DFT results

| crystal | symmetry | system | method | remark | result | lab value |
|---|---|---|---|---|---|---|
| CdTiSO6 | P-31c | - | OFR2 | - | hole mass (harmonic mean over directions) 1.554 m_e | - |
| BaFeO$_{6}$Se | C2 | up-down-up-down spin configuration | LDA+U | doubtful | energy relative to the parallel start 47.48 meV per Fe atom | - |
| CuHg2GaSe3S | P1 | - | r2SCAN | doubtful: the gap is so narrow that the bands may be crossed or inverted | calculated band gap 0.03 eV | - |
| ZnSb$_{2}$O$_{6}$ (zinc antimonate) | C2/m | at 5 GPa | HSE06 | - | lattice constant a 9.810 Å; lattice constant b 3.785 Å; lattice constant c 6.426 Å; density 6.333 g/cm³; mean distance to the nearest neighbour 1.917 Å; shortest distance from Zn to its first shell of neighbours 1.986 Å | ZnSb2O6 (ordonezite, P42/mnm) at ambient pressure: density 6.64 g/cm³ |
| AgAuP$_{4}$Si$_{4}$ | P2/c | - | LDA | - | density of states within about 0.4 eV of the Fermi level 0.198 states/eV per atom | - |
| NO$_{3}$Sc$_{4}$ | Pm$\bar{3}$m | - | SevenNet-l3i5 (machine-learned potential) | - | bulk modulus 185 GPa | - |
| Ta3Zr3VBi2 | P-62m | - | r2SCAN | - | density of states within about 0.2 eV of the Fermi level 0.881 states/eV per atom | - |
| MgS (magnesium monosulfide) | P3m1 | - | WC | - | mean electron mass 0.25 electron masses | - |
| CoCu$_{2}$Mo | P4/mmm | - | MACE-MPA-0 (machine-learned potential) | - | lowest optical phonon at the zone centre (negative if imaginary) 71.40 cm⁻¹ | - |
| Ti2CN | C2/m | - | PET-OMAD-S (machine-learned potential) | - | volume 9.6 Å³ per atom | - |
| CCrN$_{2}$Ti$_{2}$ | Fmm2 | - | r2SCAN | - | volume 9.5 Å³ per atom | - |
| CTe$_{2}$ (carbon ditelluride) | P4$_{2}$/mnm | - | G0W0+BSE | - | binding energy of the lowest direct exciton 0.896 eV | - |
| Al$_{9}$Fe$_{2}$ | P2$_{1}$/c | - | r2SCAN | - | lattice constant a 6.093 Å; lattice constant b 6.306 Å; lattice constant c 8.590 Å; density 3.583 g/cm³; mean distance to the nearest neighbour 2.410 Å; β of the conventional cell 95.24 ° | - |
| KNp$_{2}$Te$_{6}$ | Immm | - | r2SCAN+SOC | doubtful: the k-mesh, or the interpolation on it, may be too coarse | largest spin moment on one atom 3.294 μB | - |
| BrCl$_{2}$IMn$_{2}$ | R3m | uniaxially strained by +0.5% along [0001] | r2SCAN+rVV10 | - | calculated band gap 1.68 eV | - |
| Mg2Ag3PdAl4 | P1 | +1.6% uniaxial strain along [100] | PBEsol | - | volume 16.9 Å³ per atom | - |